Simulation summary

| formula | space group | system | theory | average electron effective mass [mₑ] |
|---|---|---|---|---|
| monoclinic Al2Se5 | C2/m, monoclinic | at 4.5 GPa | rVV10 | 0.20 |
| half-Heusler TiNiGe | F-43m | +2.4% uniaxial strain along [111], other dimensions held | r²SCAN | 0.96 |